{"compound": "trigonal SnSi2Ge3", "space_group": "P3m1, trigonal", "method": "PET-OMAD-S (machine-learned potential)", "volume [Å³ per atom]": 23.5}